Computed values

r²SCAN run on IrRh2Co4 (space group C2/m, #12), (100) face, 8.5 Å film finished: E_vac − EF = 4.60 eV
HSE run on LaRhSn (space group P-62m, #189), (10-10) face, 19.3 Å film finished: E_vac − EF = 2.64 eV
r²SCAN run on InGaAsSb (space group P4mm), (110) surface, 16.1 Å film finished: E_vac − EF = 4.33 eV
DFT-LDA run on Ni3CuAl2 (space group P4/mmm, #123), (110) face, 4.1 Å film finished: E_vac − EF = 4.93 eV
BEEF-vdW run on Sc2RuZn2 (space group I4/mmm, #139), (110) face, 6.8 Å film finished: E_vac − EF = 4.21 eV
r2SCAN+SOC run on SrPd2InSi (space group P4/nmm), (100) surface, 6.5 Å film finished: E_vac − EF = 3.66 eV
HSE run on Au5Zn4Al (space group P4/mmm, #123), (110) face, 8.9 Å film finished: E_vac − EF = 4.73 eV
SOGGA run on CoNiCu3 (space group R3m), (11-20) surface, 3.7 Å film finished: E_vac − EF = 4.48 eV
r²SCAN run on YbMgSn (space group P-62m, #189), (10-10) face, 13.0 Å film finished: E_vac − EF = 3.15 eV
optB88-vdW run on Pd8As2P (space group C2/m, #12), (100) face, 6.7 Å film finished: E_vac − EF = 4.80 eV
r2SCAN+SOC run on Sc4HfCu5 (space group P4/mmm, #123), (101) face, 9.4 Å film finished: E_vac − EF = 3.67 eV
SOGGA run on VPd5Au2 (space group I4/mmm, #139), (100) face, 9.8 Å film finished: E_vac − EF = 4.96 eV
GGA-PBEsol run on Ti4NbGa3 (space group I4/mcm, #140), (101) face, 11.2 Å film finished: E_vac − EF = 3.94 eV
GGA-PBEsol run on Sr5Mg (space group P-62m, #189), (10-10) face, 12.1 Å film finished: E_vac − EF = 2.57 eV
r2SCAN+D3(BJ)+SOC run on Pt3Ag2 (space group I4/mmm, #139), (110) face, 5.9 Å film finished: E_vac − EF = 5.01 eV
r²SCAN run on Ni2InGa2, (10-10)-oriented slab, about 11 Å thick (on the ordered crystal's own axes), with Pb for the outermost Ga finished: E_vac − EF = 4.13 eV
HSEsol run on In3Se2 (space group Fdd2, #43), (100) face, 9.1 Å film finished: E_vac − EF = 4.45 eV
r2SCAN+SOC run on Ta2Mo (space group C2/m), (100) surface, 4.0 Å film finished: E_vac − EF = 4.13 eV
HSE run on SrLa4Ag5, (110)-oriented slab, about 8 Å thick, with Zn for the outermost Ag finished: E_vac − EF = 2.95 eV
HSEsol run on LaPt2PdSi2 (space group P-3m1, #164), (11-20) face, 10.5 Å film finished: E_vac − EF = 4.31 eV
r²SCAN run on TaWMo2 (space group Imm2, #44), (010) face, 9.0 Å film finished: E_vac − EF = 4.61 eV
DFT-LDA run on Hf3Au5 (space group P4/mmm, #123), (110) face, 7.4 Å film finished: E_vac − EF = 4.34 eV
DFT-LDA run on VSn2S6 (space group R-3, #148), two-dimensional crystal, 1 layer finished: E_vac − EF = 6.41 eV
r²SCAN run on CoZnSn, (100)-oriented slab, about 10 Å thick (on the ordered crystal's own axes), with Fe for the outermost Co (remark: doubtful) finished: E_vac − EF = 4.40 eV
HSE run on Y3PtPd2In3 (space group P-62m, #189), (10-10) face, 6.6 Å film finished: E_vac − EF = 3.09 eV
HSE03 run on FePt5 (space group P-62m, #189), (10-10) face, 16.5 Å film finished: E_vac − EF = 5.23 eV
GGA-PBEsol run on RuAl2 (space group Fddd), (010) surface, 12.0 Å film finished: E_vac − EF = 4.83 eV
GGA-PBEsol run on CaLaNiCu (space group Amm2, #38), (010) face, 5.9 Å film finished: E_vac − EF = 3.35 eV
HISS run on CaVGe3 (space group P63/mmc), (11-20) surface, 12.3 Å film finished: E_vac − EF = 4.62 eV
HSE run on Sr6MgAg, (100)-oriented slab, about 9 Å thick ({110} on the underlying tetragonal axes) finished: E_vac − EF = 2.63 eV
r²SCAN run on HfNbWC3 (space group P3m1, #156), (11-20) face, 6.3 Å film finished: E_vac − EF = 3.77 eV
rVV10 run on Nb2CSSe (space group P3m1, #156), two-dimensional crystal, 2 layers (remark: doubtful) finished: E_vac − EF = 5.14 eV